Calculated properties

Within r2SCAN with semicore states, an O atom (bonded to 1 In and 2 Ga at 1.88 to 2.12 Å) in amorphous In-Ga oxide (In:Ga = 2:1) (defect-free, quenched sample 7) (remark: such values missed their lab check; a learned potential made the glass) is found to have a NQCC C_Q for ¹⁷O of 3.80 MHz.